Ga3Al3As2Sb4 (space group P1)
functional: GGA-PBEsol
lattice constant a: 4.231 Å
unit cell dimension b: 7.353 Å
lattice constant c: 11.20 Å

Cu3Al (space group Pmmn)
functional: GGA-PBE
lattice constant a: 4.239 Å
unit cell dimension b: 5.175 Å
lattice constant c: 4.558 Å
theoretical density: 7.228 g/cc
average nearest-neighbor distance ⟨dNN⟩: 2.582 Å
closest atom–atom distance: 2.577 Å

rhombohedral ordered ZnSe₀.₈Te₀.₂ (space group R3m)
functional: LDA
lattice constant a: 4.007 Å
lattice constant c: 49.06 Å
theoretical density: 5.624 g/cc
average nearest-neighbor distance ⟨dNN⟩: 2.429 Å
closest atom–atom distance: 2.402 Å

hexagonal Laves phase Mg₂Ca, Zr_Ca center, 1/12 substitution
functional: GGA-PBEsol
lattice constant a: 6.148 Å
lattice constant c: 9.896 Å
average distance from the dopant site to its 16 nearest neighbors: 3.536 Å
change in average atomic volume: -2.270 %